DFT results

According to PBEsol on HSE06 geometries, Sc on Mg's site next to a vacancy of O in MgO [Fm-3m] (charge 0, spin 1/2, about C2v symmetry, nucleus: Mg with 5 O at 2.07 to 2.14 Å, 2.93 Å from the atom with the most spin, mean of 2 alike) has a quadrupole coupling eQVzz/h of ²⁵Mg of -3.28 MHz and a net spin on the atom (in its Voronoi cell) of 0.088 electrons.